First-principles data

Within ωB97X-D3(BJ), the gas-phase ligand metathesis Ta(N(CH3)2)5 + BH3 → TaH(N(CH3)2)4 + BH2N(CH3)2 is found to have a Ta-H distance (new bond in the first product) of 1.78 Å, a Ta-H Mayer bond order (new bond in the first product) of 0.99, a Hirshfeld charge on the Ta in the first product of 0.65 e, a B-N distance (new bond in the second product) of 1.39 Å, a B-N Mayer bond order (new bond in the second product) of 1.45 and a Hirshfeld charge on the B in the second product of 0.10 e.